Simulation summary

At the PBE level, Zn2BaGe4 (space group I4/mmm, No. 139) shows a mass per unit volume of 5.32 g/cc, a formation energy ΔEcp relative to the most competing phases of 110 meV/atom, an atomisation energy per atom of 2.89 eV per atom and a total DOS at the Fermi energy of 0.34 per eV per atom.
At the r2SCAN level, NiSrAs (space group P6_3/mmc, No. 194) shows a maximum on-site magnetic moment of 0.20 μ_B, a magnetic polarization J of 0.04 T, a spin polarization ratio at the Fermi energy (absolute value) of 52 % and an energetic preference for ferromagnetism over the lowest-lying alternative ordering of 4 meV per magnetic atom.
According to r2SCAN, UScTc2 (space group R-3m) has an E_form of -0.27 eV per atom.
According to r2SCAN, V2Ti5B12 (space group Immm, No. 71) has a shear modulus of 260 GPa and a modulus of elasticity of 589 GPa.